Computed values

crystal & symmetry & method & result \\
\hline
RbPuTe$_4$ & P4/nbm, no. 125 & r²SCAN+rVV10 & V$_{zz}$(Rb) -1.80 ×10²¹ V/m²; rubidium electric field gradient (EFG) asymmetry parameter 0.01; Rb quadrupolar coupling magnitude 5.82 MHz; position of the highest-frequency peak in the rubidium NQR spectrum 2.91 MHz; V$_{zz}$(Te) 70.8 ×10²¹ V/m²; tellurium electric field gradient (EFG) asymmetry parameter 0.24 \\
GdSnGe & Cmcm, no. 63 & r2SCAN meta-GGA & V$_{zz}$(Gd) -3.39 ×10²¹ V/m²; gadolinium electric field gradient (EFG) asymmetry parameter 0.84; Gd quadrupolar coupling magnitude 104 MHz; position of the highest-frequency peak in the gadolinium NQR spectrum 57.9 MHz; V$_{zz}$(Sn) -18.8 ×10²¹ V/m²; tin electric field gradient (EFG) asymmetry parameter 0.18 \\
ScTi$_5$Rh$_6$ & Cmmm, no. 65 & r2SCAN meta-GGA & V$_{zz}$(Sc) -1.51 ×10²¹ V/m²; scandium electric field gradient (EFG) asymmetry parameter 0.24; Sc quadrupolar coupling magnitude 8.03 MHz; position of the highest-frequency peak in the scandium NQR spectrum 1.71 MHz \\
YPd4P2 & Cmmm & r2SCAN meta-GGA & V$_{zz}$(Y) -5.61 ×10²¹ V/m²; yttrium electric field gradient (EFG) asymmetry parameter 0.32; V$_{zz}$(P) 4.93 ×10²¹ V/m²; phosphorus electric field gradient (EFG) asymmetry parameter 0.07 \\
TiPd$_3$Cu & Cmcm, no. 63 & r2SCAN meta-GGA & V$_{zz}$(Ti) -1.30 ×10²¹ V/m²; titanium electric field gradient (EFG) asymmetry parameter 0.34; Ti quadrupolar coupling magnitude 7.79 MHz; position of the highest-frequency peak in the titanium NQR spectrum 1.65 MHz; V$_{zz}$(Cu) -4.16 ×10²¹ V/m²; copper electric field gradient (EFG) asymmetry parameter 0.16 \\
Li$_4$GdBiO$_6$ & C2, no. 5 & r2SCAN meta-GGA & V$_{zz}$(Gd) 11.9 ×10²¹ V/m²; gadolinium electric field gradient (EFG) asymmetry parameter 0.26; Gd quadrupolar coupling magnitude 364 MHz; position of the highest-frequency peak in the gadolinium NQR spectrum 184 MHz; V$_{zz}$(Bi) -3.17 ×10²¹ V/m²; bismuth electric field gradient (EFG) asymmetry parameter 0.90 \\
Y$_2$Pd$_2$Cu & Immm, no. 71 & r2SCAN meta-GGA & V$_{zz}$(Y) 3.92 ×10²¹ V/m²; yttrium electric field gradient (EFG) asymmetry parameter 0.96; V$_{zz}$(Pd) 14.1 ×10²¹ V/m²; palladium electric field gradient (EFG) asymmetry parameter 0.41; Pd quadrupolar coupling magnitude 226 MHz; position of the highest-frequency peak in the palladium NQR spectrum 65.7 MHz \\
Rb$_3$CdF$_6$ & P2$_1$/c, no. 14 & r2SCAN meta-GGA & V$_{zz}$(Cd) -0.96 ×10²¹ V/m²; cadmium electric field gradient (EFG) asymmetry parameter 0.58 \\
K$_2$BeS$_2$ & Ibam, no. 72 & r2SCAN meta-GGA & V$_{zz}$(K) -1.44 ×10²¹ V/m²; potassium electric field gradient (EFG) asymmetry parameter 0.19; K quadrupolar coupling magnitude 2.09 MHz; position of the highest-frequency peak in the potassium NQR spectrum 1.05 MHz; V$_{zz}$(Be) -0.064 ×10²¹ V/m²; beryllium electric field gradient (EFG) asymmetry parameter 0.64 \\
HfTaGe & Pnma, no. 62 & r2SCAN meta-GGA & V$_{zz}$(Hf) 5.15 ×10²¹ V/m²; hafnium electric field gradient (EFG) asymmetry parameter 0.37; Hf quadrupolar coupling magnitude 420 MHz; position of the highest-frequency peak in the hafnium NQR spectrum 88.7 MHz; V$_{zz}$(Ta) -10.9 ×10²¹ V/m²; tantalum electric field gradient (EFG) asymmetry parameter 0.14 \\
Zr$_3$SnO$_8$ & P$\bar{4}$3m, no. 215 & r2SCAN meta-GGA & V$_{zz}$(Zr) -8.95 ×10²¹ V/m²; zirconium electric field gradient (EFG) asymmetry parameter 0.00; Zr quadrupolar coupling magnitude 38.1 MHz; position of the highest-frequency peak in the zirconium NQR spectrum 11.4 MHz; V$_{zz}$(Sn) 0.00 ×10²¹ V/m² \\
Zr2Nb & C2/m & r2SCAN meta-GGA & V$_{zz}$(Nb) -2.19 ×10²¹ V/m²; niobium electric field gradient (EFG) asymmetry parameter 0.22; Nb quadrupolar coupling magnitude 17.0 MHz; position of the highest-frequency peak in the niobium NQR spectrum 2.82 MHz \\
MnPd$_{12}$Ag$_3$ & P4/mmm, no. 123 & r2SCAN meta-GGA & V$_{zz}$(Mn) -0.44 ×10²¹ V/m²; manganese electric field gradient (EFG) asymmetry parameter 0.00; Mn quadrupolar coupling magnitude 3.50 MHz; position of the highest-frequency peak in the manganese NQR spectrum 1.05 MHz \\
Rb4Au2AsP & Amm2 & r²SCAN+rVV10 & V$_{zz}$(As) -9.83 ×10²¹ V/m²; arsenic electric field gradient (EFG) asymmetry parameter 0.00; As quadrupolar coupling magnitude 73.9 MHz; position of the highest-frequency peak in the arsenic NQR spectrum 37.0 MHz; V$_{zz}$(P) -3.87 ×10²¹ V/m²; phosphorus electric field gradient (EFG) asymmetry parameter 0.27 \\
La3Pd4Zn2 & C2/m & r2SCAN meta-GGA & V$_{zz}$(Zn) 7.98 ×10²¹ V/m²; zinc electric field gradient (EFG) asymmetry parameter 0.19; Zn quadrupolar coupling magnitude 23.6 MHz; position of the highest-frequency peak in the zinc NQR spectrum 7.01 MHz \\
KAg$_2$PS$_4$ & I$\bar{4}$2m, no. 121 & r2SCAN meta-GGA & V$_{zz}$(P) 0.53 ×10²¹ V/m²; phosphorus electric field gradient (EFG) asymmetry parameter 0.00; V$_{zz}$(S) 18.4 ×10²¹ V/m²; sulfur electric field gradient (EFG) asymmetry parameter 0.51; S quadrupolar coupling magnitude 30.9 MHz; position of the highest-frequency peak in the sulfur NQR spectrum 16.1 MHz \\